Simulation summary

orthorhombic LiEuIr (Pnma, No. 62) was studied in PBE+U, where its unit-cell parameter a equals 7.220 angstrom, its cell length b equals 4.172 angstrom and its c-axis length equals 8.190 angstrom. Within PBE+U, Ba3V2IrO9 (P63/mmc) is found to have a unit-cell parameter a of 5.774 angstrom and a c-axis length of 13.90 angstrom. Within DFT (PBEsol), monoclinic Ti<sub>4</sub>Ir<sub>7</sub>Co (C2/m, No. 12) is found to have a unit-cell parameter a of 8.584 angstrom, a cell length b of 5.099 angstrom, a c-axis length of 8.816 angstrom, a theoretical density of 14.65 g/cm^3, a nearest-neighbor distance averaged over all atoms of 2.591 angstrom and a ∠(a, c) of the conventional cell of 110.4 degrees. Within PBE+D3(BJ), MoSSe (P-6m2) (-1% biaxial strain in the (0001) plane) is found to have a unit-cell parameter a of 3.178 angstrom, a c-axis length of 12.45 angstrom, a theoretical density of 6.314 g/cm^3, a nearest-neighbor distance averaged over all atoms of 2.458 angstrom, a smallest first-neighbour distance of molybdenum of 2.406 angstrom and a longest Mo–X distance (X = first-shell neighbor) of 2.510 angstrom.